Q: What does rev-vdW-DF2//r2SCAN+rVV10 give for the reaction [C2F3O2]* + Ru(tmm)(CO)3 → [C2F3O2]Ru(tmm)(CO)2* + CO (Ru(tmm)(CO)3 = tricarbonyl(trimethylenemethane)ruthenium) at a full inhibitor layer of CF3COOH (bound by CF3COOH → C2O2F3* + ½ H2; 5.6 per nm²) on bare TiN(100) (1.78 nm² cell) (remark: not checked against measurements; from a constrained structure, not a true saddle)?
A: The energy of the transition state with respect to the separated reactants is 7.99 eV.

Q: What does r2SCAN-D4//ωB97X-D3(BJ) give for the gas-phase dissociative ionization e⁻ + Ge(hmds) → Ge⁺ + hmds + 2 e⁻ (hmds: bis(trimethylsilyl)amido) (remark: not checked against measurements)?
A: The thermodynamic energy threshold E_thr at 0 K is 11.63 eV.

Task: estimate the r2SCAN+rVV10 result for the reaction H* + H* → H2(g) (recombinative desorption; both atoms leave one Si atom) with both atoms from the first of two neighbouring top atoms that aren't dimerised (SiH-H and SiH-H) on H-covered Si(001)-2×1, strained by −3.0% in its plane (2.22 nm² cell) (remark: this method missed its lab check on barriers).
Answer: forward activation energy 2.08 eV, barrier for the back reaction of the adsorbed products 0.49 eV and overall activation energy, largest rise from any state to a later one, with desorption included 2.08 eV

Q: What does r2SCAN+rVV10//rev-vdW-DF2 give for AlH3(N(CH3)3) adsorbed on Al-terminated Al3Ta(110) precovered with 3.6 N(CH3)2 per nm² (1.4 nm² cell) (remark: the same calculation in rev-vdW-DF2 missed its lab check on clean surfaces; an adsorbed state may be short-lived)?
A: The E_ads (negative if bound) is -0.56 eV.

Q: What does B3LYP-D4/C-PCM give for the fourth intermediate in the aqueous cleavage of the Si-O bond of SiF3-OAs(OH)2 (a cluster model of arsenic-doped oxide) by HF2⁻ (3 further explicit waters, etchant at 1 mol/L, associative path; at this point: adduct)?
A: The interatomic distance r(Si-O) for the bond to the departing group is 1.779 angstrom.

Task: estimate the r2SCAN on r2SCAN+rVV10 geometries result for an N atom (in C3H10N, which has no bond to the surface; bonded to 2 H and 2 C; donating 2 H bonds to O) of reacted HNEtMe (turned into C3H10N (with H from the slab, with no bond to the surface)) on α-quartz SiO2(0001) with 9.7 geminal silanols per nm² (coverage 0.70 per nm²) (remark: other products may be lower).
Answer: Bader effective charge of nitrogen in the ground state -1.23 e, Bader charge on core-ionised N, counting the hole's positive charge -1.22 e and Bader electrons gained by the adsorbate upon core-hole creation (overestimates the charge transfer) 0.14

Task: estimate the optB88-vdW//rev-vdW-DF2 result for the reaction SiFI* → SiI* + F* on Ni/Si-terminated NiSi(111) (remark: not checked against measurements; the surface itself rearranges; an adsorbate has partly split).
Answer: ΔEr (each adsorbed species calculated separately) -0.74 eV

Q: What does optB88-vdW//rev-vdW-DF2 give for the reaction SiHI3* → SiHI2* + I* on Si-terminated C54-TiSi2(111) (remark: not checked against measurements)?
A: The ΔEr (each adsorbed species calculated separately) is -1.03 eV.

Q: What does r2SCAN+rVV10 give for Ti interstitial inside the layer of free-standing monolayer 2H-MoS2?
A: The equilibrium charge state at midgap is 0.00 e.

Task: estimate the HSE06 at r2SCAN's lattice result for the N-S pair (NC–SC) in C (space group Fd-3m) (charge +1, C3v symmetry, atom: the defect's N, with 3 C as neighbours).
Answer: Einstein frequency along the stiffest axis (all other atoms fixed) 1046 cm⁻¹

Task: estimate the r²SCAN result for a self-supporting film (orientation (100), thickness 1.04 nm) of RuAl (space group Pm-3m) (7 atomic layers, both faces Al-terminated, with 5.6 N atoms/nm² adsorbed in an ordered layer on the top face).
Answer: perpendicular offset Δz of N above the highest-lying atom of the film 0.62 angstrom and shortest N(ads)–Al interatomic distance 1.78 angstrom

Q: What does RPBE ΔSCF on r2SCAN+rVV10 geometries give for a surface W atom (bonded to 10 W, and to 3 C of the adsorbate; 0.1 Å above the adsorbate-free surface's top heavy atom) beside reacted hexafluorobutadiene (split into 3 × F (on W) and C4F3 (on W)) on bare W(110) (coverage 0.88 per nm²) (remark: its lab check passed, but had no case like this; other products may be lower)?
A: The W 4f7/2 BE (vs. EF, one-point calibration to experiment) is 31.40 eV and the binding energy offset of the tungsten 4f7/2 photoemission peak from the substrate's own peak is 0.01 eV.

Task: estimate the HSE06 on r2SCAN geometries result for an O vacancy (charge +1; the missing O was bonded to 3 Ga; nearest metals Ga at 1.7 Å, Ga at 2.0 Å, Ga at 2.3 Å, Ga at 3.3 Å and Ga at 3.3 Å) in amorphous Ga2O3 (remark: not checked against measurements; a learned potential made the glass; this form is never the stable one in HSE06).
Answer: rms width of the whole ESR spectrum from In, Ga and H hyperfine coupling 69.2 mT, second-moment width √M2 of the full In, Ga and H ESR hyperfine envelope omitting the nucleus with the largest share of M2 25.9 mT and fractional spin participation ratio in a supercell of approximately 180 atoms 0.039

Task: estimate the harmonic transition-state theory on RPBE//rev-vdW-DF2 result for CH3N* → CH3* + N* on Mo(110).
Answer: log10(kf/s⁻¹) at 200 °C -2.9, log10(kf/s⁻¹) at 300 °C 0.0, log10(kf/s⁻¹) at 400 °C 2.0 and 300 °C reverse rate constant per site at unit coverages, log10(k/s⁻¹) -3.7

Task: estimate the B2GP-PLYP-D3(BJ)//ωB97X-D3(BJ) result for the gas-phase dissociative ionization e⁻ + BF → B⁺ + F + 2 e⁻ (remark: not checked against measurements).
Answer: thermodynamic energy threshold E_thr at 0 K 16.18 eV

Task: estimate the PBE0-D3(BJ)//ωB97X-D3(BJ) result for the gas-phase dissociation AlH2(NEtMe2) → AlH2 + NEtMe2 (remark: not checked against measurements).
Answer: ΔE_diss(0 K) 1.19 eV

Q: What does B2GP-PLYP-D3(BJ)//ωB97X-D3(BJ) give for the gas-phase dissociation In(allyl)Me2 → InMe2 + allyl (remark: not checked against measurements)?
A: The ΔE_diss(0 K) is 2.09 eV.

Task: estimate the r²SCAN result for an O atom (neighbours Zn at 1.88 Å (which has 4 O), Zn at 2.02 Å (4 O), Zn at 2.02 Å (4 O), In at 2.30 Å (4 O); 2.54 Å from the defect) at an O vacancy holding two H (charge 0; as two H on metals; the missing O was bonded to 2 In, 1 Ga and 1 Zn; nearest metals In at 2.1 Å, Zn at 2.2 Å, Ga at 2.3 Å, In at 2.6 Å and Zn at 3.0 Å) in amorphous InGaZnO4 (remark: such values missed their lab check; a learned potential made the glass).
Answer: ¹⁷O C_Q 3.18 MHz and asymmetry parameter η of the electric field gradient tensor 0.76

Q: What does ωB97X-D3(BJ) give for the transition state for conversion of Al(CH3)2Cl and HI into Al(CH3)2I and HCl by homogeneous vapor-phase protonolysis (singlet path)?
A: The magnitude of the imaginary vibrational frequency is 539 cm⁻¹ and the Hirshfeld group charge Q of the atoms originating from the first reactant is -0.05 e.

Q: What does r2SCAN-D4//ωB97X-D3(BJ) give for the gas-phase insertion TiCpCl3 + SiCl2 → Ti(SiCl3)CpCl2 (remark: the same calculation in ωB97M-V missed its lab check on activation energies)?
A: The ΔH‡ (298 K, singlet path, vs. separated reactants) is -17.4 kJ/mol.

Task: estimate the r²SCAN result for Ta impurity at the hcp Ru (20-21)[1-210] symmetric tilt GB (substituting for Ru, 4.18 solute atoms per nm²).
Answer: minimum Ta-Ta distance 2.70 angstrom, closest Ta-Ru approach 2.72 angstrom, tantalum solute charge by Bader partitioning 1.13 e and normal expansion relative to the clean grain boundary 0.09 angstrom

Task: estimate the ωB97M(2)//PBE0-D3(BJ) result for the gas-phase reaction RhI → Rh + I (remark: not checked against measurements; spin-orbit coupling is treated only roughly; a ground state's spin is unsure).
Answer: enthalpy of bond dissociation at 298 K 285.4 kJ/mol

Task: estimate the RPBE//rev-vdW-DF2 result for the decomposition SiCl3I* → SiCl3* + I* over Si-terminated PtSi(011), indexed with b < a < c (remark: not checked against measurements).
Answer: ΔEr (each adsorbed species calculated separately) -1.51 eV

Task: estimate the RPBE on r2SCAN geometries result for vacancy-assisted Ru migration in ZrC (space group Fm-3m) (on Zr's site, paired with a vacancy of Zr) (remark: not checked against measurements; a lower resting form isn't counted; a lower path may be missing; activation energies built on it missed their lab check).
Answer: activation energy for migration in three dimensions 3.64 eV and highest saddle-point energy for solute jumps, relative to the most stable solute–vacancy pair 3.60 eV

Task: estimate the ωB97M-V//ωB97X-D3(BJ) result for the gas-phase dissociative ionization e⁻ + HfCp(OMe)3 → HfCp(OMe)2 + OCH3⁺ (rearranged) + 2 e⁻ (remark: not checked against measurements).
Answer: thermodynamic energy threshold E_thr at 0 K 12.03 eV

Task: estimate the harmonic transition-state theory on optB88-vdW//rev-vdW-DF2 result for the reaction Ta((CH3)3CNH)(NH)* → Ta((CH3)3CNH2)N* on N-terminated ε-TaN(10-11) (remark: the same calculation in rev-vdW-DF2 missed its lab check on barriers).
Answer: log10(kf/s⁻¹) at 200 °C -5.7, log10(kf/s⁻¹) at 300 °C -2.4, log10(kf/s⁻¹) at 400 °C -0.1 and base-10 logarithm of the reverse reaction rate constant in s⁻¹ at 300 °C 2.2

Task: estimate the ωB97M-V/SMD//B3LYP-D4 with no outer waters result for the aqueous conversion of [Ce(NH3)(OH)(H2O)7]³⁺ (capped square antiprismatic, singlet) to [Ce(NH3)(OH)(H2O)6]³⁺ (square antiprismatic, singlet) (balanced by liquid water) (remark: not checked against measurements).
Answer: Gibbs energy change under standard-state conditions at 25 °C -10.2 kJ/mol

Task: estimate the HSE result for a substitutional Co impurity at the Ge site (CoGe) in α-GeTe (remark: this method missed its lab check).
Answer: highest thermodynamically stable charge state 0.00 e and lowest stable charge state -1 e

Q: What does ωB97M-V without VV10//ωB97X-D3(BJ) give for gaseous Si5H12 (name: neopentasilane)?
A: The magnitude of the dipole moment is 0.01 D.

Q: What does scalar-relativistic LDA give for the krypton–cesium neutral-atom pair in isolation (lowest electronic state found, head-on collision, by centre-of-mass energy) (remark: not checked against measurements)?
A: The minimum interatomic separation R_min in a collision at 1 eV is 2.671 angstrom, the minimum interatomic separation R_min in a collision at 3 eV is 2.369 angstrom, the minimum interatomic separation R_min in a collision at 10 eV is 2.003 angstrom, the minimum interatomic separation R_min in a collision at 30 eV is 1.649 angstrom, the minimum interatomic separation R_min in a collision at 100 eV is 1.270 angstrom and the minimum interatomic separation R_min in a collision at 300 eV is 0.961 angstrom.

Task: estimate the ωB97M-V/SMD//B3LYP-D4 result for HF2⁻ attack on a Ge(GeH3)(SiH3)(OH)-SiH3 cluster representing SiGe with Ge–Si bond rupture in aqueous medium (3 further explicit waters, etchant at 1 mol/L, direct path with no adduct) (remark: this method missed its lab check).
Answer: E_elec(RC) rel. to isolated reactants -36.3 kJ/mol, ΔE_elec(separated reactants → IM, bond cleaved, new group on the centre) 79.5 kJ/mol, ΔE_elec of transition state TS2 (3-fold H transfer) vs. separated reactants 98.6 kJ/mol and Eel(product complex) − Eel(separated reactants) -66.1 kJ/mol

Task: estimate the ωB97M-V//ωB97X-D3(BJ) result for the dissociation of CH3CHF2 into CHF2CH2 and H in the gas phase (parent molecule: 1,1-difluoroethane) (remark: not checked against measurements).
Answer: ΔE_diss(0 K) 4.44 eV